{"compound": "amorphous Si₃N₄, surface groups: 4.3 NH₂/nm² + 4.3 NH/nm²", "system": "reaction [C6H4N3]* + HfCl4 → Cl* + [C6H4N3]HfCl3 at a full inhibitor layer of benzotriazole (bound by benzotriazole + NH2* → C6H4N3* + NH3; 3.4 per nm²), less one molecule per cell,, 1.16 nm² of surface per supercell", "method": "r2SCAN+rVV10", "remark": "not checked against measurements; an unconfirmed saddle; its edge-sharing tetrahedra may be unusually reactive; one patch of a glass that a learned potential made; the slab has a lower form", "transition-state energy relative to the separated reactants [eV]": -0.55, "energy barrier with respect to the adsorbed state [eV]": 0.75}
{"compound": "gas-phase reaction Ta(SiCl3)Cl4 → TaCl4 + SiCl3", "method": "a collision-limit estimate on PBE0-D3(BJ)", "remark": "not checked against measurements", "log10 of an upper bound on the high-pressure rate constant in s⁻¹ at 200 °C": -0.9, "log10 of an upper bound on the high-pressure rate constant in s⁻¹ at 300 °C": 2.6, "log10 of an upper bound on the high-pressure rate constant in s⁻¹ at 400 °C": 5.1}
{"compound": "a-Al₂O₃ with a surface OH coverage of 7.2 per nm²", "system": "reaction [C6H5N]H* + AlMe2(OiPr) → [C6H5N]AlMe(OiPr)* + CH4 (AlMe2(OiPr) = isopropoxodimethylaluminium) at a full inhibitor layer of aniline (bound by aniline + OH* → C6H6N* + H2O; 4.5 per nm²), less one molecule per cell,, cell footprint 1.11 nm², gas pressure set to 10 Pa", "method": "transition-state theory on HSE06-D3(BJ)//r2SCAN+rVV10", "remark": "not checked against measurements; one patch of a glass that a learned potential made; the slab has a lower form; with estimated vibrations", "log10(net TOF / s⁻¹) at 150 °C, without competing reactions": -6.2, "log10(net TOF / s⁻¹) at 250 °C, without competing reactions": -6.2, "log10(net TOF / s⁻¹) at 350 °C, without competing reactions": -6.1}
{"compound": "atomic N adsorbed on bare monoclinic HfO2(-111)", "system": "coverage 0.76 per nm²", "method": "ωB97M-V//r2SCAN+rVV10", "remark": "not checked against measurements; a bond of the surface opens", "energy of adsorption, negative when adsorption is favorable [eV]": -1.81, "adsorption energy relative to ½ N₂ [eV]": 3.19}
{"compound": "[Al(H₂O)₆]³⁺(aq) + NO₃⁻(aq) ⇌ [Al(NO₃)(H₂O)₅]²⁺(aq) + H₂O", "system": "ligand, in any protonation state: nitrate", "method": "DLPNO-CCSD(T)/CBS//B3LYP-D4 plus ωB97M-V/SMD solvation with no outer waters", "remark": "the same calculation in ωB97M-V/SMD missed its lab check; the method's mean absolute error on like measurements is 9.5 log units", "log10 of the association constant at 25 °C": 3.6}
{"compound": "cubic PtAl₂", "space_group": "Fm3̄m", "system": "off-center substitutional O at the Pt site", "method": "r2SCAN", "relaxation volume V_rel calculated with a supercell of 192 lattice sites [Å3]": -0.8, "distance from the point-defect atom to the closest aluminum atom [Å]": 1.86, "displacement of the O defect atom from its site center [Å]": 1.12, "net atomic charge of the O defect atom from Bader analysis [e]": -1.82}
{"compound": "the gas-phase dissociation AuCl(PH3) → AuCl + PH3", "method": "ωB97M-V//ωB97X-D3(BJ)", "remark": "not checked against measurements", "D_0 [eV]": 2.26}
{"compound": "Si-O bond-breaking reaction of the SiON model cluster Si(NH₂)(OH)₂-OSiH₃ by acid hydrolysis with H₃O⁺ as the aqueous etchant", "system": "3 extra explicit H2O, [etchant] = 1 M, associative pathway", "method": "DLPNO-CCSD(T)/CBS//B3LYP-D4 plus ωB97M-V/SMD solvation", "remark": "this method missed its lab check; probably overstates the barrier, as another protonated group would leave first", "Δ‡G at 25 °C (greatest increase from the reactants or any preceding local minimum) [kJ/mol]": 34.6, "decadic logarithm of the Eyring–Polanyi rate per bond in s⁻¹ at 25 °C with etchant at 1 mol dm⁻³": 6.7}
{"compound": "gas-phase ligand exchange between VOCl₃ and AlH₃ to form VH(O)Cl₂ and AlH₂Cl", "method": "ωB97M-V//ωB97X-D3(BJ)", "remark": "not checked against measurements; the saddle lies below the separated products", "enthalpy of activation at 298 K (singlet pathway, from separated reactants) [kJ/mol]": -53.7}
{"compound": "free-standing ZrO₂ slab (parent phase: polar orthorhombic Pca21, orientation: (111), cation layers: 4)", "system": "c-axis polarization, per 46 Å² cell: 1 extra F⁻ on the positive side, 1 F in place of O on the negative side", "method": "one-shot HSE06 on r2SCAN+rVV10 orbitals and geometries", "remark": "not checked against measurements", "surface formation energy (mean of both faces, relative to the crystal and free HF and H2O at 0 K) [J/m2]": 0.72, "total energy referenced to the monoclinic (P21/c) bulk crystal and isolated HF and H₂O at T = 0 K [meV per cation]": 321.3, "E(parent bulk) − E(monoclinic P21/c bulk) [meV per cation]": 62.4, "total-energy change from the pristine slab per charge pair introduced at the surfaces, with HF as reactant and H₂O as product (negative = exothermic) [eV]": -2.819, "ionisation potential shift relative to the clean slab (measured from the bulk valence band maximum, averaged over the two faces) [eV]": -0.03}
{"compound": "gas-phase reaction e + ZrClBr₂ → ZrClBr + Br⁺ + 2e", "method": "B2GP-PLYP-D3(BJ)//ωB97X-D3(BJ)", "remark": "not checked against measurements", "thermochemical reaction threshold ΔE(0 K) [eV]": 16.32}
{"compound": "gas-phase reaction ZnH(iPr) → ZnH2 + propene", "method": "ωB97M-V//PBE0-D3(BJ)", "remark": "not checked against measurements", "ΔH(298 K) of reaction [kJ/mol]": 80.0, "G(products) − G(reactants) at 298 K and 1 bar [kJ/mol]": 39, "G(products) − G(reactants) at 500 K and 1 bar [kJ/mol]": 11, "G(products) − G(reactants) at 700 K and 1 bar [kJ/mol]": -17}